Computed values

Formula, System, Method, Remark, "ΔE_B(O 1s, initial state) with respect to the pristine-film O average [eV]", "O 1s binding energy shift in the initial-state approximation, relative to the same atom without the defect [eV]"
amorphous InGaZnO4, "O atom (bonded to 1 In, 1 Ga and 2 Zn; 3.21 Å from the defect) at interstitial H (charge +1; as a hydroxyl; nearest metals Ga at 2.4 Å, Zn at 2.5 Å, Zn at 2.7 Å, Zn at 2.8 Å and Ga at 3.0 Å)", r²SCAN, "not checked against measurements; a learned potential made the glass; without the cell's charged background, about 0.2 eV higher per unit of positive charge; with the core hole its sign may differ", 0.34, 0.19
amorphous GaZnO_x (Ga/Zn = 1/1), "O atom (bonded to 2 Ga and 1 Zn; 2.93 Å from the defect) at an O vacancy holding one H (charge -1; as H on metal; the missing O was bonded to 2 Ga and 1 Zn; nearest metals Ga at 1.9 Å, Zn at 1.9 Å, Ga at 2.4 Å, Zn at 3.2 Å and Ga at 3.3 Å)", r²SCAN, "not checked against measurements; a learned potential made the glass; metals trap two of the electrons, and in HSE06 such forms are almost never as stable as charge +1; without the cell's charged background, about 0.2 eV higher per unit of positive charge; with the core hole its sign may differ", 0.27, -0.28
amorphous InGaO_x (In/Ga = 1/1), "O atom (bonded to 3 In and 1 Ga; 2.98 Å from the defect) at interstitial H (charge -1; as H on metal; nearest metals Ga at 1.7 Å, In at 2.0 Å, Ga at 3.3 Å, In at 3.3 Å and In at 3.4 Å)", r²SCAN, "not checked against measurements; a learned potential made the glass; usually not the lowest form at this charge; without the cell's charged background, about 0.2 eV higher per unit of positive charge; with the core hole its sign may differ", 0.45, -0.20
Ga₂O₃ with an amorphous structure, "O atom (bonded to 3 Ga; 3.60 Å from the defect) at interstitial H (charge +1; as a hydroxyl; nearest metals Ga at 2.5 Å, Ga at 2.7 Å, Ga at 2.8 Å, Ga at 2.8 Å and Ga at 2.8 Å)", r²SCAN, "not checked against measurements; a learned potential made the glass; without the cell's charged background, about 0.2 eV higher per unit of positive charge; with the core hole its sign may differ", 0.28, 0.29